Computed values

Calculations on platinum replacing aluminum in cubic Ga3AlP4 (P-43m) (an ordered alloy) with DD-RSH-CAM (remark: a lower state may be missing; a charge may not be stable) yield a zero-phonon energy for electron capture at a centre of charge 0 of 1.38 eV, a lattice relaxation energy for electron capture by the 0 charge state of 0.21 eV, a mean phonon energy ħω for electron capture at q = 0 of 30 meV, a lower bound on the Huang–Rhys factor S for electron capture in charge state 0 of 7.1, a classical nonradiative multiphonon (NMP) barrier for electron capture in charge state 0 of 1.57 eV and a peak photon energy emitted if electron capture by the 0 charge state is radiative of 1.16 eV.
Calculations on niobium replacing aluminum in monoclinic GaAl7N8 (Cm) (an ordered alloy, on the 4b site with 4 N neighbours at a mean 1.89 Å) with DD-RSH-CAM yield a zero-phonon transition energy for hole capture by the q = +1 defect of 3.19 eV, a reorganization energy for hole capture by the q = +1 defect of 0.83 eV, a mean energy of the phonons coupled to hole capture by a centre of charge +1 of 89 meV, a lower limit of the Huang-Rhys parameter for hole capture at q = +1 of 9.3, a classical energy barrier for hole capture by multiphonon emission at charge +1 of 1.66 eV and a photoluminescence peak energy for radiative recombination of a valence-band hole with the defect in charge state +1 of 2.35 eV.
With HSE06, we obtain for Hf on Zn's site in MgZn7Se8 (F-43m) (an ordered alloy, on the 4b site with 4 Se neighbours at a mean 2.47 Å) (remark: a lower state may be missing) a zero-phonon transition energy for hole capture by the q = +1 defect of 1.71 eV, a reorganization energy for hole capture by the q = +1 defect of 0.29 eV, a mean energy of the phonons coupled to hole capture by a centre of charge +1 of 25 meV, a lower limit of the Huang-Rhys parameter for hole capture at q = +1 of 11.5, a classical energy barrier for hole capture by multiphonon emission at charge +1 of 1.77 eV and a photoluminescence peak energy for radiative recombination of a valence-band hole with the defect in charge state +1 of 1.42 eV.
Calculations on interstitial Ag in MgZnO2 (Pmc21) (an ordered alloy) with r²SCAN with HSE06 band edges (remark: a lower state may be missing; an unsure finite-size correction) yield a zero-phonon energy for electron capture at a centre of charge +2 of 3.25 eV, a lattice relaxation energy for electron capture by the +2 charge state of 0.84 eV and an emission linewidth at 300 K for electron capture by the +2 charge state of 0.55 eV.
Calculations on gold replacing calcium in fluorite calcium fluoride with r²SCAN with HSE06 band edges (remark: this method missed its lab check on levels) yield a zero-phonon energy for electron capture at a centre of charge 0 of 5.08 eV, a lattice relaxation energy for electron capture by the 0 charge state of 2.13 eV, a mean phonon energy ħω for electron capture at q = 0 of 48 meV, a lower bound on the Huang–Rhys factor S for electron capture in charge state 0 of 44.4, a classical nonradiative multiphonon (NMP) barrier for electron capture in charge state 0 of 1.02 eV and an emission linewidth at 300 K for electron capture by the 0 charge state of 0.88 eV.
With r²SCAN with HSE06 band edges, we obtain for a manganese interstitial in monoclinic tungsten trioxide (P21/c) (remark: a lower state may be missing; a charge may not be stable) a zero-phonon transition energy for hole capture by the q = +3 defect of 1.77 eV, a reorganization energy for hole capture by the q = +3 defect of 1.43 eV, a mean energy of the phonons coupled to hole capture by a centre of charge +3 of 41 meV, a lower limit of the Huang-Rhys parameter for hole capture at q = +3 of 34.7 and a classical energy barrier for hole capture by multiphonon emission at charge +3 of 0.02 eV.
With DD-RSH-CAM, we obtain for a silver interstitial in HZO (Cmmm) (remark: a lower state may be missing; the carriers may be the host's own; this method missed its lab check on levels) a zero-phonon energy for electron capture at a centre of charge +2 of 4.32 eV, a lattice relaxation energy for electron capture by the +2 charge state of 1.33 eV, a mean phonon energy ħω for electron capture at q = +2 of 67 meV, a classical nonradiative multiphonon (NMP) barrier for electron capture in charge state +2 of 1.69 eV, a peak photon energy emitted if electron capture by the +2 charge state is radiative of 3.00 eV and an emission linewidth at 300 K for electron capture by the +2 charge state of 0.76 eV.
With HSE06, we obtain for Ta on Al's site in MgAl2O4 spinel (Fd-3m) a zero-phonon transition energy for hole capture by the q = +1 defect of 4.12 eV, a reorganization energy for hole capture by the q = +1 defect of 1.26 eV, a mean energy of the phonons coupled to hole capture by a centre of charge +1 of 82 meV, a lower limit of the Huang-Rhys parameter for hole capture at q = +1 of 15.3, a classical energy barrier for hole capture by multiphonon emission at charge +1 of 1.62 eV and a photoluminescence peak energy for radiative recombination of a valence-band hole with the defect in charge state +1 of 2.86 eV.